With r2SCAN meta-GGA, we obtain for a crystalline Nb3Hf gate on amorphous Al2O3, with 2 interfacial O atoms per nm² (remark: a learned potential made the glass; this method failed its lab check) a metal gate effective work function of 3.961 eV. With r2SCAN with HSE06 band edges, we obtain for a WZr gate on amorphous HfO2 (remark: a learned potential made the glass; doubtful) a hole Schottky barrier of 4.353 eV. Calculations on MgO (100) (Fm-3m) grown on VN (100) (Fm-3m) with r2SCAN+rVV10 (remark: carriers leaked into the film; this method missed its lab check) yield an out-of-plane high-frequency dielectric constant of the film of 3.02. With r2SCAN+rVV10, we obtain for CuPd(110) on BaO-ended BaZrO3(001) (cubic perovskite structure) (remark: this method failed a lab check: a work of adhesion's change between two substrates) a W_sep of 1.07 J m-2, an adhesion work (no more than twice the surface energy of the metal) of 1.07 J m-2 and a contact angle of 117 deg. With r2SCAN meta-GGA, we obtain for CaSi on InGaP2(110) an interfacial energy σ of -0.60 J m-2. Calculations on Mo5Si3 on O-terminated diamond(001) with r2SCAN meta-GGA yield an interfacial energy σ of -1.60 J m-2. With r2SCAN+rVV10, we obtain for Ti2GaN (10-10) (P6_3/mmc) grown on AgCoO2 (10-12) (P6_3/mmc) (remark: this method failed a lab check: work of separation) a W_sep of 2.96 J m-2. With r2SCAN+rVV10, we obtain for P-62m Pd2Si(0001) on Pnma CaSc2O4(100) (remark: this method failed a lab check: work of separation) a W_sep of 1.10 J m-2. With r2SCAN+rVV10, we obtain for LaCuO3 (10-14) (R-3c) grown on IrO2 (100) (P4_2/mnm) a W_sep of 3.23 J m-2, a d_min (film–substrate) of 1.89 Å and a work function of the film minus that of the substrate of -0.28 eV. With a dielectric-dependent hybrid + SOC, we obtain for KTa0.25Sb0.75O3/La0.5Bi0.5Al0.25Lu0.75O3 on KTa0.25Sb0.75O3(001) a valence band lineup (first layer measured from the second layer) of -1.796 eV, a calculated Eg(first layer) of 3.131 eV and a calculated Eg(second layer) of 3.662 eV. With r2SCAN meta-GGA, we obtain for tellurium substituted for arsenic or phosphorus at the interface between In0.5Al0.5As and the InP(001) substrate (areal density 0.72 × 10¹⁴ cm⁻²) an impurity segregation energy (interface minus bulk InP) of 0.01 eV and an impurity segregation energy (interface minus bulk In0.5Al0.5As) of -0.14 eV. Calculations on RhGa on top of H-terminated diamond (001) with r2SCAN meta-GGA yield an interfacial energy σ of 1.46 J m-2. Calculations on ScAs (100) (Fm-3m) grown on AgInSe2 (103) (I-42d) with r2SCAN+rVV10 yield a d_min (film–substrate) of 2.44 Å and an interface dipole barrier of -1.38 eV. Calculations on NaTmS2 (10-14) (R-3m) with a ZnGeP2 (110) (I-42d) overlayer with r2SCAN+rVV10 with HSE06 band edges (remark: 4f levels left out) yield a valence band lineup (film measured from the substrate) of 1.26 eV and a conduction band lineup (film measured from the substrate) of -0.04 eV. Calculations on Li2O (111) with a W (110) overlayer with r2SCAN+rVV10 with HSE06 band edges yield an electron Schottky barrier of 4.84 eV. Calculations on the MgS0.9375Se0.0625/Hg0.625Zn0.375S interface, coherently strained to (001)-oriented GaAs with HSE06 + SOC yield a conduction band lineup (second layer measured from the first layer) of -1.957 eV, a valence band lineup (first layer measured from the second layer) of -1.176 eV, a calculated Eg(first layer) of 4.348 eV and a calculated Eg(second layer) of 1.215 eV. Calculations on WC (11-20) (P-6m2) on MoSe2 (0001) (P6_3/mmc) with r2SCAN+rVV10 with HSE06 band edges (remark: this method failed a lab check: a barrier's change between two metals on one substrate) yield an electron Schottky barrier of 0.43 eV and a hole Schottky barrier of 0.98 eV. With r2SCAN+rVV10 with HSE06 band edges, we obtain for RbDyO2 (10-14) (R-3m) with an Ag3AsSe3 (11-20) (R3c) overlayer (remark: 4f levels left out) a valence band lineup (film measured from the substrate) of 1.28 eV and a conduction band lineup (film measured from the substrate) of -2.41 eV. Calculations on InGaAs2 (112) (P-4m2) [zincblende (110)] with a MoS2 (0001) (R3m) overlayer with r2SCAN+rVV10 with HSE06 band edges yield a valence band lineup (film measured from the substrate) of -0.57 eV and a conduction band lineup (film measured from the substrate) of 0.28 eV. Calculations on MoAl5 on top of CdTe (001) with r2SCAN with HSE06 band edges (remark: this method failed its lab check) yield an electron Schottky barrier of 0.12 eV and a hole Schottky barrier of 1.12 eV. Calculations on Cmcm ZrSi2(021) on R3c BiFeO3(11-20) with r2SCAN+rVV10 with HSE06 band edges (remark: this method failed a lab check: a barrier's change between two metals on one substrate) yield an electron Schottky barrier of 0.87 eV and a hole Schottky barrier of 2.51 eV. With r2SCAN+rVV10, we obtain for Ti9Se2 (010) (Pbam) grown on La2O3 (0001) (P-3m1) (remark: this method failed a lab check: work of separation) a W_sep of 1.55 J m-2. With r2SCAN+rVV10, we obtain for NiCl2 (0001) (R-3m) grown on MnPS3 (001) (C2/m) a W_sep of 0.26 J m-2, a d_min (film–substrate) of 3.67 Å and an interface dipole barrier of -0.03 eV. Calculations on Fm-3m VN(100) on Pa-3 MgSe2(100) with r2SCAN+rVV10 (remark: this method failed a lab check: work of separation) yield a W_sep of 0.73 J m-2.